Computed values

formula; case; method; remark; negative of the energy of occupied level 25 relative to vacuum, counted from the highest, degenerate levels grouped [eV]; negative of the energy of occupied level 26 relative to vacuum, counted from the highest, degenerate levels grouped [eV]; negative of the energy of occupied level 27 relative to vacuum, counted from the highest, degenerate levels grouped [eV]; negative of the energy of occupied level 28 relative to vacuum, counted from the highest, degenerate levels grouped [eV]; negative of the energy of occupied level 29 relative to vacuum, counted from the highest, degenerate levels grouped [eV]
gaseous IrCp(CO)(py); name: carbonyl(cyclopentadienyl)(pyridine)iridium; G0W0@ωB97X-D3(BJ)//ωB97X-D3(BJ); not checked against measurements; 24.8; 25.9; 26.8; 29.8; 32.4